| crystal | symmetry | system | method | result |
|---|---|---|---|---|
| Bi2RuAlO6 | #166 | - | rSCAN | near-Fermi-level density of states (DOS, window half-width ≈ 0.2 eV) 0.289 states/eV per atom; degree of spin polarisation around E_F -99.99 %; largest single-site spin moment (m_max) 0.786 μ_B |
| Sr3Al2Ge2 | #71 | - | LDA | near-Fermi-level density of states (DOS, window half-width ≈ 0.2 eV) 0.289 states/eV per atom |
| Hf4ZrRh | #123 | [001] axis strained uniaxially by +0.5% | PBEsol | near-Fermi-level density of states (DOS, window half-width ≈ 0.2 eV) 1.015 states/eV per atom; strain energy 0.023 meV per atom; uniaxial normal stress (compression negative) 0.325 GPa |
| Y3Hg4Al2 | #12 | - | PBEsol | near-Fermi-level density of states (DOS, window half-width ≈ 0.2 eV) 0.576 states/eV per atom |
| Nb5RuGe2 | #115 | - | OFR2 | near-Fermi-level density of states (DOS, window half-width ≈ 0.2 eV) 0.467 states/eV per atom |
| Ti3Pd4 | I4/mmm | - | PBEsol+SOC | near-Fermi-level density of states (DOS, window half-width ≈ 0.2 eV) 0.984 states/eV per atom |
| PtNi2Si4 | #166 | - | PBEsol | near-Fermi-level density of states (DOS, window half-width ≈ 0.2 eV) 0.268 states/eV per atom; G_VRH 70.08 GPa; modulus of elasticity (Hill average) 186.1 GPa; elastic stiffness constant C11 257.1 GPa; elastic stiffness constant C12 175.8 GPa; elastic stiffness constant C13 92.77 GPa |
| FeSi-type PdAl | - | - | LDA | near-Fermi-level density of states (DOS, window half-width ≈ 0.2 eV) 0.269 states/eV per atom |
| Nb8Cd | #139 | - | r2SCAN+D3(BJ)-ATM | near-Fermi-level density of states (DOS, window half-width ≈ 0.2 eV) 0.977 states/eV per atom |
| GeSi7C2 | #160 | (11-20) plane strained biaxially by -0.5% | GFN1-xTB (tight binding) | near-Fermi-level density of states (DOS, window half-width ≈ 0.2 eV) 0.076 states/eV per atom |
| Ru3Pt2NiAl2 | P4/mmm | +3.6% shear strain between [001] and [110] | PBEsol | near-Fermi-level density of states (DOS, window half-width ≈ 0.2 eV) 0.926 states/eV per atom; strain energy 9.365 meV per atom; stress in shear 6.275 GPa |
| InB3NP3 | #6 | pressurized to 12 GPa | LDA | near-Fermi-level density of states (DOS, window half-width ≈ 0.2 eV) 0.238 states/eV per atom |
| V3Ge | Cmcm | - | optB88-vdW | near-Fermi-level density of states (DOS, window half-width ≈ 0.2 eV) 0.772 states/eV per atom |
| A15 Cr3Ir | - | - | r2SCAN+rVV10 | near-Fermi-level density of states (DOS, window half-width ≈ 0.2 eV) 1.417 states/eV per atom |
| Mo2S3 | P21/m | +1% uniaxial strain along [010] | r2SCAN | near-Fermi-level density of states (DOS, window half-width ≈ 0.2 eV) 0.416 states/eV per atom |
| Ti3HfC4 | Cmmm | -1% biaxial strain in the (001) plane | LDA | near-Fermi-level density of states (DOS, window half-width ≈ 0.2 eV) 0.153 states/eV per atom |
| HfAu4Hg | #12 | - | LDA | near-Fermi-level density of states (DOS, window half-width ≈ 0.2 eV) 0.334 states/eV per atom |
| Au2In4Sb | I4mm | - | r2SCAN | near-Fermi-level density of states (DOS, window half-width ≈ 0.2 eV) 0.385 states/eV per atom |
| Ca2IrAlO6 | C2/m | - | vdW-DF2 | near-Fermi-level density of states (DOS, window half-width ≈ 0.2 eV) 0.579 states/eV per atom; degree of spin polarisation around E_F -10.93 %; largest single-site spin moment (m_max) 0.464 μ_B |
| Fe4IrPdGe2 | #115 | - | PBEsol | near-Fermi-level density of states (DOS, window half-width ≈ 0.2 eV) 0.622 states/eV per atom; degree of spin polarisation around E_F -46.00 %; largest single-site spin moment (m_max) 2.705 μ_B |
| Ba2IrRhNb2F2 | P-4m2 | on the lattice of Ba2IrRhSb2F2 | vdW-DF3-opt2 | near-Fermi-level density of states (DOS, window half-width ≈ 0.2 eV) 1.078 states/eV per atom |
| Ti2S | #194 | fixed Hf2S cell | WC | near-Fermi-level density of states (DOS, window half-width ≈ 0.2 eV) 1.001 states/eV per atom |
| Sr4Au3Sb | #139 | +2% biaxial (001) strain at constant perpendicular cell length | PBEsol | near-Fermi-level density of states (DOS, window half-width ≈ 0.2 eV) 0.561 states/eV per atom; strain energy 6.836 meV per atom; direction-averaged in-plane stress σ_ip (positive for tension) 1.849 GPa |
| RuNb3C2N2 | #156 | fixed TaNb3C2N2 cell | HSE06 | near-Fermi-level density of states (DOS, window half-width ≈ 0.2 eV) 0.321 states/eV per atom |